Computed values

gas-phase silylation Rh(C2H4)2(acac) + Si2H6 → Rh(C2H4)2(SiH3) + SiH3OC(CH3)(CHC(CH3)(O)), acac: acetylacetonate by ωB97X-D3(BJ) -> length of the newly formed Rh–Si bond in the first product 2.22 Å, Rh-Si Mayer BO (bond formed, product 1) 1.11, first product's Hirshfeld charge on rhodium 0.26 e
reaction Rh(CH2CHCH2)(CO)2(g) + SiH4(g) → Rh(SiH3)(CO)2(g) + CH3CHCH2(g) by ωB97X-D3(BJ) -> length of the newly formed Rh–Si bond in the first product 2.29 Å, Rh-Si Mayer BO (bond formed, product 1) 1.06, first product's Hirshfeld charge on rhodium 0.07 e, d(H–C) of the new bond in the second product 1.10 Å, Mayer bond order (MBO) of the newly formed H–C bond in the second product 0.96
the gas-phase silylation RhCl(PF3)2 + Si2H6 → Rh(SiH3)(PF3)2 + SiH3Cl by ωB97X-D3(BJ) -> length of the newly formed Rh–Si bond in the first product 2.27 Å, Rh-Si Mayer BO (bond formed, product 1) 1.05, first product's Hirshfeld charge on rhodium 0.04 e, d(Si–Cl) of the new bond in the second product 2.05 Å, Mayer bond order (MBO) of the newly formed Si–Cl bond in the second product 1.13, Hirshfeld charge on Si in the second product 0.34 e
reaction RhCl(CO)2(g) + SiH4(g) → Rh(SiH3)(CO)2(g) + HCl(g) by ωB97X-D3(BJ) -> length of the newly formed Rh–Si bond in the first product 2.29 Å, Rh-Si Mayer BO (bond formed, product 1) 1.06, first product's Hirshfeld charge on rhodium 0.07 e, d(H–Cl) of the new bond in the second product 1.28 Å, Mayer bond order (MBO) of the newly formed H–Cl bond in the second product 0.99